DFT results

[DFT (r2SCAN)] Ta2TiHfGe2 in I4mm, (100) surface plane, t_film = 5.7 Å: work function = 4.05 eV
[r2SCAN+SOC] AuPt3La4 in Pmm2, neutral Pt antisite on the La site (next to 7 Pt), cell size N_atoms = 32: density of states within about 0.4 eV of the Fermi level = 0.670 states/eV per atom
[r2SCAN+SOC] cubic Laves phase Cr2Ta, Mg incorporated on the Ta sublattice, 1 out of 8: substitution energy = 1.43 eV
[hybrid DFT (HSE06)] W2Zr2C3 in R-3m, Fe incorporated on the W sublattice, 1 out of 8: substitution energy = 1.25 eV
[hybrid DFT (HSE06)] Rh3CoMg2Ca4 in C2 (remark: doubtful): formation energy = -0.38 eV per atom
[r2SCAN+SOC] Au5La4Ca in P4/mmm (remark: doubtful: it includes the strain energy of another functional's geometry): formation energy = -0.85 eV per atom
[rev-vdW-DF2] AlPd2Sc4 in R-3m, (0001) surface plane, t_film = 22.0 Å (remark: doubtful: it includes the strain energy of another functional's geometry): surface energy = 1.06 J/m²
[r2SCAN+D3(BJ)] ordered Ti0.25Hf0.75Se2 in P2/m: volume = 24.3 Å³ per atom
[DFT (PBEsol)] wurtz-stannite Cu2MgSiS4, Cr incorporated on the Cu sublattice, 1 out of 8: net spin moment of the cell = 5 μB, largest spin moment on one atom = 3.646 μB
[DFT (PBEsol)] Ni2Zr3Sc2 in C2/m, (110) surface plane, t_film = 9.3 Å: density of states within about 0.2 eV of the Fermi level = 1.223 states/eV per atom
[hybrid DFT (HSE06)] GaAgAu2Ba in I-4m2, (100) surface plane, t_film = 6.7 Å: calculated band gap = 0.00 eV
[PET-MAD-S 1.6 (machine-learned potential)] In3AlN2P2 in Pmm2, neutral P-on-Al antisite, 32-atom cell, from the pure elements: formation energy = 1.96 eV